DFT results

Compound  System  Method  Remark  Result
a-InGaZnO$_{4}$  Zn atom (bonded to 4 O; 3.66 Å from the defect) at interstitial H (charge +1; as a hydroxyl; nearest metals In at 2.6 Å, In at 2.6 Å, In at 2.8 Å, Ga at 3.3 Å and In at 3.3 Å)  HSE06 on r²SCAN geometries  such values missed their lab check; a learned potential made the glass  ⁶⁷Zn NMR quadrupolar coupling parameter C_Q -31.3 MHz
amorphous oxide of In and Zn in the atomic ratio 1:1  Zn atom (bonded to 4 O at 1.99 to 2.04 Å), undefected host, quenched structure no. 2  LAK on r²SCAN geometries  such values missed their lab check; a learned potential made the glass  ⁶⁷Zn NMR quadrupolar coupling parameter C_Q 15.8 MHz
amorphous InGaZnO_x (In/Ga/Zn molar ratio 1/1/2)  Zn atom (bonded to 4 O; 3.54 Å from the defect) at an O vacancy holding one H (charge -1; as H on metal; the missing O was bonded to 1 In, 1 Ga and 2 Zn; nearest metals Zn at 2.0 Å, Ga at 2.0 Å, In at 2.1 Å, Zn at 2.3 Å and Zn at 3.4 Å)  r2SCAN meta-GGA  such values missed their lab check; a learned potential made the glass; it may ionize in a larger cell; metals trap two of the electrons, and in HSE06 such forms are almost never as stable as charge +1  ⁶⁷Zn NMR quadrupolar coupling parameter C_Q 25.6 MHz; asymmetry parameter of the nuclear quadrupole interaction 0.87
amorphous oxide of Ga and Zn in the atomic ratio 1:2  Zn atom (bonded to 4 O at 1.89 to 2.21 Å), undefected host, quenched structure no. 2  HSE06 on r²SCAN geometries  such values missed their lab check; a learned potential made the glass  ⁶⁷Zn NMR quadrupolar coupling parameter C_Q 37.6 MHz